1. Mn2OCl2 (space group #43): HSE net moment 0.00 μB/atom